Mg2Pt2GeSi(100) slab (P21/m, no. 11) by RPBE → H adsorption energy (RPBE) 0.14 eV, DFT-RPBE CH3 adsorption energy 0.74 eV, ΔE(*H) − ΔE(*CH3) (GGA-RPBE) -0.60 eV
MgPd2Tl2Pb(0001) slab (R3m, no. 160) by RPBE (remark: relaxed again to a volume 8% larger than its try's) → H adsorption energy (RPBE) 0.23 eV, DFT-RPBE CO adsorption energy -0.41 eV, ΔE(*H) − ΔE(*CO) (GGA-RPBE) 0.64 eV
ZrPdAu (I4mm), (110) surface by RPBE → H adsorption energy (RPBE) -0.14 eV
Heusler Ni2ZnGe(110) slab by RPBE → H adsorption energy (RPBE) -0.22 eV, DFT-RPBE CH3 adsorption energy 1.28 eV, ΔE(*H) − ΔE(*CH3) (GGA-RPBE) -1.50 eV
HfPtAl(11-21) slab (P-62m, no. 189) by RPBE → H adsorption energy (RPBE) -0.70 eV, DFT-RPBE CO adsorption energy -1.51 eV, ΔE(*H) − ΔE(*CO) (GGA-RPBE) 0.80 eV
ErRhIn5(001) slab (P4/mmm, no. 123) by RPBE → H adsorption energy (RPBE) 0.08 eV, DFT-RPBE CH3 adsorption energy 0.71 eV, ΔE(*H) − ΔE(*CH3) (GGA-RPBE) -0.63 eV
ThNi2Si2(103) slab (I4/mmm, no. 139) by RPBE → H adsorption energy (RPBE) -0.30 eV, DFT-RPBE CO adsorption energy -1.22 eV, ΔE(*H) − ΔE(*CO) (GGA-RPBE) 0.91 eV
Fe5GaSi4(10-110) slab (R-3m, no. 166) by RPBE → H adsorption energy (RPBE) -0.17 eV, DFT-RPBE CH3 adsorption energy 1.01 eV, ΔE(*H) − ΔE(*CH3) (GGA-RPBE) -1.18 eV
Ni2RuZnGa2(110) slab (P4/mmm, no. 123) by RPBE → H adsorption energy (RPBE) -0.51 eV, DFT-RPBE CH3 adsorption energy 0.89 eV, ΔE(*H) − ΔE(*CH3) (GGA-RPBE) -1.40 eV
W2As3(100) slab (C2/m, no. 12) by RPBE → H adsorption energy (RPBE) 0.21 eV, S adsorption energy (RPBE) -0.24 eV, ΔE_H* − ΔE_S* (RPBE) 0.45 eV
Mg2ZrNi2(001) slab (I4/mmm, no. 139) by RPBE → H adsorption energy (RPBE) -0.08 eV, DFT-RPBE CO adsorption energy -0.64 eV, ΔE(*H) − ΔE(*CO) (GGA-RPBE) 0.56 eV
ScCu4In(111) slab (F-43m, no. 216) by RPBE → H adsorption energy (RPBE) -0.34 eV, DFT-RPBE CH3 adsorption energy 1.04 eV, ΔE(*H) − ΔE(*CH3) (GGA-RPBE) -1.38 eV
Th7Rh3(10-10) slab (P63mc, no. 186) by RPBE → H adsorption energy (RPBE) -0.60 eV
ScIrSb(111) slab (F-43m, no. 216) by RPBE → H adsorption energy (RPBE) -0.74 eV, DFT-RPBE CH3 adsorption energy 0.44 eV, ΔE(*H) − ΔE(*CH3) (GGA-RPBE) -1.18 eV
NdRh2In7(001) slab (P4/mmm, no. 123) by RPBE → H adsorption energy (RPBE) 0.14 eV, DFT-RPBE CH3 adsorption energy 1.10 eV, ΔE(*H) − ΔE(*CH3) (GGA-RPBE) -0.96 eV
Pa2NiGa4Te2 (I4/mmm), (001) surface by RPBE → H adsorption energy (RPBE) 0.18 eV, DFT-RPBE CO adsorption energy -0.33 eV, ΔE(*H) − ΔE(*CO) (GGA-RPBE) 0.51 eV